gaseous TeCl(OtBu)⁺, doublet, cation of: (tert-butoxo)chlorotellurium by ωB97X-D3(BJ) → distance between Te and Cl 2.254 Å, distance between Te and O 1.843 Å, Cl-Te-O bond angle 105 deg
dissociation of adsorbed Co(CH₃CH(CH₃)NCHCNCH(CH₃)CH₃) into adsorbed Co and adsorbed CH₃CH(CH₃)NCHCNCH(CH₃)CH₃ on Co/Si-terminated CoSi₂(110) by optB88-vdW//rev-vdW-DF2 (remark: this method puts whole depositions too far uphill) → energy of reaction with all species adsorbed separately -0.70 eV
TS1 for aqueous H₃PO₄-assisted Si–O hydrolysis of the SiGe model cluster Si(GeH₃)₃-OH, 3 further explicit waters, etchant at 1 mol/L, associative path; at this point: Si-O forms and 2 H transfers by ωB97M-V/SMD//B3LYP-D4 → Wiberg bond index of the Si–O bond to the leaving group 0.53, partial charge on the central Si from IAO population analysis 0.52 e, IAO partial charge of the leaving oxygen atom -0.73 e, WBI of the forming Si–O bond 0.14
SiH₃Cl* dissociation to SiH₂Cl* + H* over Si-precovered, Si-terminated tetragonal WSi₂(112) (14.5 adatoms/nm²), lateral cell area: 1.24 nm² by harmonic transition-state theory on rev-vdW-DF2 (remark: this method missed its lab check on clean surfaces' barriers; the surface itself rearranges; the layer rearranges into a lower form than its reference; an adsorbed state may be short-lived; the search may have missed a lower arrangement of the layer) → 200 °C forward rate constant, log10(k/s⁻¹) 8.3, 300 °C forward rate constant, log10(k/s⁻¹) 8.8, 400 °C forward rate constant, log10(k/s⁻¹) 9.2